DFT results

Calculations on the Mg_i defect in cubic BP (+2 charge state, 1 × 10²⁰ defects per cm³, at 300 K within the relaxation time approximation, excluding scattering by free carriers) with HSE06 (partly with r2SCAN force constants) + T-matrix and Boltzmann transport (remark: the same calculation in r2SCAN missed its lab check on dopants that give free carriers; from a small supercell, whose images affect the defect strongly) yield a phonon frequency at 50% thermal conductivity accumulation of 3.9 THz and a phonon mean free path (MFP) at which cumulative κ reaches 50% of the total of 910 nm.
With PBEsol (partly with r2SCAN force constants) + T-matrix and Boltzmann transport, we obtain for interstitial B in 3C-SiC (space group F-43m) (charge +3, no free-carrier scattering, 1e20 defects/cm³, 300 K, relaxation-time approximation) (remark: the same calculation in r2SCAN missed its lab check on dopants that give free carriers; the defect's scattering is probably a little low; may not be converged in the phonon mesh) a phonon frequency at 50% thermal conductivity accumulation of 4.0 THz and a phonon mean free path (MFP) at which cumulative κ reaches 50% of the total of 940 nm.